Computed values

TS(Sn(CH3)4 + O → Sn(CH2)(CH3)3 + OH, gas-phase abstraction), triplet path by ωB97X-D3(BJ) => C-H distance (breaking bond) 1.29 angstrom, Mayer bond order of the scissile carbon–hydrogen bond 0.56, length of the developing oxygen–hydrogen bond 1.24 angstrom, Mayer bond order of the forming O-H bond 0.48